DFT results

We ran GGA-PBEsol on hexagonal Co (P63/mmc, No. 194) ((0001)[1-100] shear superimposed on a constant hydrostatic tensile stress of 2 GPa, other stress components relaxed, stress and strain relative to the hydrostatic state) and found that its length of the most stretched Co–Co bond at 10.5% shear strain is 2.671 Å and its length of the most stretched Co–Co bond at 14% shear strain is 2.811 Å.